Simulation summary

Cd3S2Se2Te2Zn3 [Cm] by HSE06 => enthalpy of mixing ΔH_mix from the Cm end members Cd3Zn3S4Se2 and Cd3Zn3Te4Se2 21.00 meV atom⁻¹